First-principles data

When the In2NiCa (001) surface in Cmcm, orthorhombic (11.3 Å thick film) is calculated with r2SCAN+rVV10 (remark: doubtful: it includes the strain energy of another functional's geometry), the specific surface energy is 1.35 J m-2.